Simulation summary

Ge2As2Se5 in P-3m1, Pb atom occupying an As lattice site (PbAs) by the study of a defect (r2SCAN+rVV10, against HSE06's band edges) => defect's formation energy in mid-gap, under the growth that favours it -0.32 eV, defect's formation energy in mid-gap on its cheapest site, under the growth that favours it -0.32 eV
ilmenite-type zinc metagermanate, Br in an interstitial position (Br_i) by the study of a defect (r2SCAN, against HSE06's band edges) => defect's formation energy in mid-gap, under the growth that favours it 7.28 eV, interstitial's formation energy in mid-gap, from its element 6.20 eV
Ge4Se9 in Pca21, Al atom occupying a Ge lattice site (AlGe) by the study of a defect (r2SCAN+rVV10, against HSE06's band edges) => defect's formation energy in mid-gap, under the growth that favours it 0.13 eV
HgGa4Sb4Te in R3m, Pd in an interstitial position (Pd_i) by the study of a defect (r2SCAN, against HSE06's band edges) => defect's formation energy in mid-gap, under the growth that favours it 1.53 eV, interstitial's formation energy in mid-gap, from its element 0.50 eV
silver thiophosphate (Ag3PS4) in Pmn21, Pd atom occupying an Ag lattice site (PdAg) by the study of a defect (r2SCAN+rVV10, against HSE06's band edges) => defect's formation energy in mid-gap, under the growth that favours it 1.02 eV